Computed values

Within GGA-PBE, Bi₂Pt₂GdLa (space group P4̄m2) is found to have a highest Γ-point phonon frequency of the simulation cell of 143.2 cm-1, a largest local magnetic moment (spin contribution) of 6.956 μ_B and an E_mix (ref. GdPtBi and LaPtBi, both F4̄3m) of 6.020 meV per atom.